Calculated properties

[DFT (r2SCAN)] ZnSe (space group R3m), (11-20) surface, 8.0 Å film: electron affinity = 3.48 eV [experiment: ZnSe (F-43m): electron affinity 4.09 eV (300 K)]
[r2SCAN+D3(BJ)] MoSeTe, bismuth at the tellurium position (Bi_{Te}) in a sheet, 1 out of 12: electron affinity = 4.85 eV
[r2SCAN+D3(BJ)] triclinic VNICl3 (space group P-1), freestanding sheet, 1 ML: electron affinity = 5.49 eV
[DFT-PBEsol] monoclinic AsP (space group C2/m), freestanding sheet, 2L: electron affinity = 4.38 eV
[HISS] tetragonal AgCl (silver chloride) (space group P4_2/mnm), (110) face, 7.5 Å thin film (remark: doubtful: the cells may differ in a second way, such as a distortion that only some of them made, so their differences needn't come from the stated change): electron affinity = 3.68 eV [experiment: AgCl (Fm-3m): electron affinity 3 eV]
[r2SCAN+D4] Hg2Zn2STe3 (space group Cm), (010) surface, 10.8 Å film: electron affinity = 4.17 eV
[DFT-PBEsol] CdPo (space group F-43m), (110) surface, 9.5 Å film: electron affinity = 4.11 eV
[WC] InAl4PSb4 (space group I-4), (100) surface, 19.2 Å film: electron affinity = 4.19 eV
[BEEF-vdW] monoclinic HfLa2CaO6(010) surface (space group P2_1/c), 11.9 Å thin film: electron affinity = 2.65 eV
[DFT-PBEsol] orthorhombic Ba3SiCl2(100) surface (space group Immm), 4.7 Å thin film: electron affinity = 1.86 eV
[DFT (r2SCAN)] triclinic CsHS2O7(010) surface (space group P-1), 7.6 Å thin film: electron affinity = 1.88 eV
[mBEEF] rhombohedral LaCaPTe(11-20) surface (space group R3m), 10.8 Å thin film: electron affinity = 3.04 eV
[DFT (r2SCAN)] tetragonal ScY4As5(100) surface (space group I4/m), 9.0 Å thin film: electron affinity = 3.93 eV
[hybrid DFT (HSE06)] trigonal Be2MgP2(11-20) surface (space group P-3m1), 12.7 Å thin film: electron affinity = 3.64 eV
[r2SCAN-L] orthorhombic GaInSb2(110) surface (space group Pmc2_1), 11.6 Å thin film: electron affinity = 3.88 eV
[DFT-PBEsol] orthorhombic GaCsP(100) surface (space group Immm), 3.8 Å thin film: electron affinity = 2.19 eV
[DFT (LDA)] rhombohedral Hg3CdSe2Te2(11-20) surface (space group R3m), 4.5 Å thin film: electron affinity = 3.97 eV
[TM] monoclinic Ge2Bi2Se5(010) surface (space group Cm), 5.7 Å thin film: electron affinity = 3.43 eV
[SOGGA] monoclinic Li3Cs2Br5(010) surface (space group C2/m), 6.5 Å thin film: electron affinity = 1.66 eV
[HSEsol] BaSr2Sc2O6 (space group I4/mmm), (101) surface, 12.0 Å film: electron affinity = 1.38 eV
[DFT-PBEsol] MgCd3ZnTe5 (space group R3m), (11-20) surface, 9.0 Å film: electron affinity = 3.73 eV
[hybrid DFT (HSE06)] tetragonal SrTe2(100) surface (space group I4/mcm), 13.8 Å thin film: electron affinity = 3.48 eV
[HISS] YAgSSe (space group R-3m), (0001) surface, 10.9 Å film: electron affinity = 4.23 eV
[DFT (LDA)] LiMgN (space group F-43m), (110) surface, 7.0 Å film: electron affinity = 2.98 eV
[DFT (LDA)] rhombohedral InYSe2(11-20) surface (space group R3m), 4.0 Å thin film: electron affinity = 3.60 eV
[hybrid DFT (HSE06)] rhombohedral SnPb3MgS5(11-20) surface (space group R3m), 6.1 Å thin film: electron affinity = 3.69 eV
[hybrid DFT (HSE06)] Cs2NaFeH6 (space group P-3m1), (11-20) surface, 12.3 Å film: electron affinity = 1.40 eV
[hybrid DFT (HSE06)] trigonal ReAcMgO6(11-20) surface (space group P312), 10.5 Å thin film: electron affinity = 5.15 eV
[DFT-PBEsol] KFeAgF6 (space group C2), (100) surface, 11.8 Å film (remark: doubtful: the cells may be in different spin or electronic states, so their differences needn't come from the stated change): electron affinity = 6.63 eV
[DFT-PBEsol] PdAgF4 (space group P21/c), (001) surface, 11.2 Å film: electron affinity = 6.59 eV
[BEEF-vdW] Mo2VSe5Te (space group Cm), sheet, 1 layer (remark: doubtful): electron affinity = 5.53 eV
[DFT (r2SCAN)] GdSI, phosphorus at the sulfur position (P_{S}) in a sheet, 1 out of 12: electron affinity = 5.86 eV